Simulation summary

orthorhombic NiWB [Pnma] by r2SCAN -> 5d orbital population per W atom (occupied states) 4.9, band center ε_5d − E_F of occupied W states -3.89 eV, 3d orbital population per Ni atom (occupied states) 8.7, band center ε_3d − E_F of occupied Ni states -3.06 eV, 2p orbital population per B atom (occupied states) 2.8, band center ε_2p − E_F of occupied B states -4.85 eV
orthorhombic RhPd2S4 [Imma] by r2SCAN -> 4d orbital population per Pd atom (occupied states) 8.8, band center ε_4d − E_F of occupied Pd states -3.49 eV, 4d orbital population per Rh atom (occupied states) 7.8, band center ε_4d − E_F of occupied Rh states -2.98 eV, 3p orbital population per S atom (occupied states) 4.4, band center ε_3p − E_F of occupied S states -4.17 eV
triclinic VThN3 [P1] by r2SCAN -> 6d orbital population per Th atom (occupied states) 1.5, band center ε_6d − E_VBM of occupied Th states -3.29 eV, 5f orbital population per Th atom (occupied states) 0.7, band center ε_5f − E_VBM of occupied Th states -1.95 eV, 3d orbital population per V atom (occupied states) 3.1, band center ε_3d − E_VBM of occupied V states -3.30 eV
triclinic CoFe5 [P-1] by r2SCAN -> 3d orbital population per Fe atom (occupied states) 6.8, band center ε_3d − E_F of occupied Fe states -2.36 eV, 3d orbital population per Co atom (occupied states) 7.7, band center ε_3d − E_F of occupied Co states -2.67 eV